Simulation summary

Compound  Symmetry  System  Method  Remark  Result
monoclinic HfO2  P21/c  Ba(Hf)–Va(O), oxygen site having 3 hafnium neighbours, mean distance 2.08 Å, excess of spin-up over spin-down worth 1 μB at charge +1 and 0 μB at charge 0  HSE06 hybrid DFT  one charge is never the lowest (negative U); such values missed their lab check  effective phonon energy ħΩ in charge state +1, along the +1/0 configuration coordinate 29 meV; E_rel (q = 0, from the q = +1 geometry) 1.41 eV; Huang–Rhys factor in charge state 0, starting from the geometry of charge state +1 39; effective phonon energy ħΩ in charge state 0, along the +1/0 configuration coordinate 32 meV; PL FWHM (0 K, electron capture, initial charge +1) 0.59 eV
wurtzite GaN  P63mc  B on Ga's site next to Fe on Ga's site, net spin 4 μB at charge +1 and 5 μB at charge 0  HSE06 hybrid DFT  may be a broken-symmetry spin state; such values missed their lab check  effective phonon energy ħΩ in charge state +1, along the +1/0 configuration coordinate 34 meV; E_rel (q = 0, from the q = +1 geometry) 1.13 eV; Huang–Rhys factor in charge state 0, starting from the geometry of charge state +1 18; effective phonon energy ħΩ in charge state 0, along the +1/0 configuration coordinate 60 meV; PL FWHM (0 K, electron capture, initial charge +1) 0.33 eV
sapphire (Al2O3)  -  C(Al), net spin moment: 1 μB for charge +2, 0 μB for charge +1  HSE06 hybrid DFT  such values missed their lab check  effective phonon energy ħΩ in charge state +2, along the +2/+1 configuration coordinate 57 meV; E_rel (q = +1, from the q = +2 geometry) 1.51 eV; Huang–Rhys factor in charge state +1, starting from the geometry of charge state +2 21; effective phonon energy ħΩ in charge state +1, along the +2/+1 configuration coordinate 63 meV; PL FWHM (0 K, electron capture, initial charge +2) 0.80 eV
anatase TiO2  I41/amd  Al on Ti's site, net spin 2 μB at charge +1 and 1 μB at charge 0  r2SCAN meta-GGA  the same atoms are lower as another defect; one charge would lose its carrier to a band; such values missed their lab check  effective phonon energy ħΩ in charge state +1, along the +1/0 configuration coordinate 29 meV; E_rel (q = 0, from the q = +1 geometry) 0.87 eV; Huang–Rhys factor in charge state 0, starting from the geometry of charge state +1 17; effective phonon energy ħΩ in charge state 0, along the +1/0 configuration coordinate 43 meV; PL FWHM (0 K, electron capture, initial charge +1) 0.51 eV
tetragonal TiSrO3  I4/mcm  Mg(Ti), net spin moment: 1 μB for charge -1, 0 μB for charge -2  HSE06 hybrid DFT  one charge is never the lowest (negative U); depends on the cell's size; may include a distortion of the host itself; such values missed their lab check  effective phonon energy ħΩ in charge state -1, along the -1/-2 configuration coordinate 31 meV; E_rel (q = -2, from the q = -1 geometry) 1.43 eV; Huang–Rhys factor in charge state -2, starting from the geometry of charge state -1 35; effective phonon energy ħΩ in charge state -2, along the -1/-2 configuration coordinate 36 meV; PL FWHM (0 K, electron capture, initial charge -1) 0.65 eV
monoclinic ZrO2  P21/c  Ti on Zr's site, net spin 2 μB at charge +2 and 1 μB at charge +1  DD-r²SCAN  the same atoms are lower as another defect; such values missed their lab check  effective phonon energy ħΩ in charge state +2, along the +2/+1 configuration coordinate 34 meV; E_rel (q = +1, from the q = +2 geometry) 1.33 eV; Huang–Rhys factor in charge state +1, starting from the geometry of charge state +2 32; effective phonon energy ħΩ in charge state +1, along the +2/+1 configuration coordinate 37 meV; PL FWHM (0 K, electron capture, initial charge +2) 0.58 eV